Simulation summary

According to r2SCAN+rVV10, Cu₂HgI₃Cl [Cm, monoclinic] has a quadrupole coupling size (Cl) of 17.0 MHz and a highest NQR line (Cl) of 8.51 MHz. At the r2SCAN+U level, CuIn₂F₈ [C2/m, monoclinic] shows a quadrupole coupling size (In) of 117 MHz and a highest NQR line (In) of 18.5 MHz. According to DFT (r2SCAN), Ti₂PdAl₈ [P4/mmm, tetragonal] has a quadrupole coupling size (Pd) of 71.1 MHz and a highest NQR line (Pd) of 21.3 MHz. At the DFT (r2SCAN) level, CsIOF4 [Pnma] shows a quadrupole coupling size (I) of 1443 MHz, a highest NQR line (I) of 433 MHz, a field gradient Vzz (O) of 16.3 ×10²¹ V/m², a field gradient's asymmetry (O) of 0.01, a quadrupole coupling size (O) of 10.1 MHz and a highest NQR line (O) of 3.03 MHz. According to DFT (r2SCAN), ScZr₂NiCu₂Al₃ [Amm2, orthorhombic] has a quadrupole coupling size (Zr) of 23.0 MHz, a highest NQR line (Zr) of 6.51 MHz, a field gradient Vzz (Ni) of -2.74 ×10²¹ V/m², a field gradient's asymmetry (Ni) of 0.33, a quadrupole coupling size (Ni) of 10.7 MHz and a highest NQR line (Ni) of 5.45 MHz. At the DFT (r2SCAN) level, SrHfF₆ [P2₁/c, monoclinic] shows a quadrupole coupling size (Hf) of 1417 MHz and a highest NQR line (Hf) of 296 MHz. At the r2SCAN+rVV10 level, SrCuBi₂ [I4/mmm, tetragonal] shows a quadrupole coupling size (Cu) of 0.372 MHz and a highest NQR line (Cu) of 0.186 MHz. According to DFT (r2SCAN), Sc₂TaIr₉ [P4/mmm, tetragonal] has a quadrupole coupling size (Ta) of 251 MHz and a highest NQR line (Ta) of 53.7 MHz. According to r2SCAN+U, CuMg₂IrO₆ [P2₁/c, monoclinic] has a quadrupole coupling size (Mg) of 7.26 MHz and a highest NQR line (Mg) of 2.09 MHz. At the DFT (r2SCAN) level, TiAu₆Al [C2/m, monoclinic] shows a quadrupole coupling size (Al) of 4.34 MHz and a highest NQR line (Al) of 1.15 MHz. According to r2SCAN+U, Li₂CuO₂ [C2/m, monoclinic] has a quadrupole coupling size (Cu) of 32.2 MHz, a highest NQR line (Cu) of 16.1 MHz, a field gradient Vzz (O) of -3.89 ×10²¹ V/m², a field gradient's asymmetry (O) of 0.05, a quadrupole coupling size (O) of 2.41 MHz and a highest NQR line (O) of 0.723 MHz. At the DFT (r2SCAN) level, CaCu2Ga [R-3m] shows a quadrupole coupling size (Cu) of 33.4 MHz, a highest NQR line (Cu) of 16.7 MHz, a field gradient Vzz (Ga) of 10.1 ×10²¹ V/m², a field gradient's asymmetry (Ga) of 0.00, a quadrupole coupling size (Ga) of 41.6 MHz and a highest NQR line (Ga) of 20.8 MHz. According to DFT (r2SCAN), Nb₂V₃Al [P6₃/mmc, hexagonal] has a quadrupole coupling size (V) of 4.46 MHz, a highest NQR line (V) of 0.954 MHz, a field gradient Vzz (Al) of -0.84 ×10²¹ V/m², a field gradient's asymmetry (Al) of 0.00, a quadrupole coupling size (Al) of 2.98 MHz and a highest NQR line (Al) of 0.895 MHz. According to r2SCAN+U, Zn2MnTa2O8 [C2/c] has a quadrupole coupling size (Mn) of 8.86 MHz, a highest NQR line (Mn) of 2.48 MHz, a field gradient Vzz (Ta) of 7.55 ×10²¹ V/m², a field gradient's asymmetry (Ta) of 0.34, a quadrupole coupling size (Ta) of 579 MHz and a highest NQR line (Ta) of 123 MHz. At the r2SCAN+rVV10 level, Ca₃As₂ [R3̄c, rhombohedral] shows a quadrupole coupling size (As) of 8.43 MHz and a highest NQR line (As) of 4.21 MHz. According to DFT (r2SCAN), ScCrPd₁₄ [P4/mmm, tetragonal] has a quadrupole coupling size (Cr) of 4.42 MHz and a highest NQR line (Cr) of 2.21 MHz.